Simulation summary

According to r²SCAN, rhombohedral CdNiO2 (space group R-3m) has an enthalpy of formation of -1.14 eV atom⁻¹.
At the r²SCAN level, monoclinic CrSn4Ti2 (space group C2/m) shows a largest local moment of 3.45 Bohr magnetons, a magnetization of 0.00 T, an unsigned degree of spin polarisation at EF of 0.00 % and a FM stabilisation energy against the most favourable competing order of -34 meV per magnetic atom.